Compound; Symmetry; System; Functional; Remark; Result
layered lithium niobite; -; Re at the Nb position (Re_{Nb}), 1 out of 8; r2SCAN; -; "lattice constant a 2.885 Å; lattice constant c 10.51 Å; mean distance from the doped site to its 6 nearest neighbours 2.129 Å; change in volume per atom -0.479 %"
ordered Cs0.5Rb1.5PdSe2; No. 8; -; SevenNet-l3i5+D3(BJ) (machine-learned potential); -; volume 30 Å³/atom
ordered Cs0.75Na0.25Te; No. 71; (100)-oriented surface, film thickness 8.6 Å; PBEsol+D3; -; work function 2.9 eV
TaRu2In; No. 225; (110)-oriented surface, film thickness 4.5 Å; r2SCAN; -; surface energy 2.1 J/m2
Co3RhTe4Br4; No. 160; -; HISS; -; hole mass (harmonic mean over directions) 0.744 m_e
Na4TlI5; No. 71; (010)-oriented surface, film thickness 13.2 Å; HSEsol; -; calculated smallest direct gap 4.185 eV
Mn4Pt2CuAg; No. 21; -; SOGGA11; not the ground state; volume 15 Å³/atom
Pb4SnS3Se2; No. 8; (010)-oriented surface, film thickness 8.4 Å; PBEsol; -; surface energy 0.3 J/m2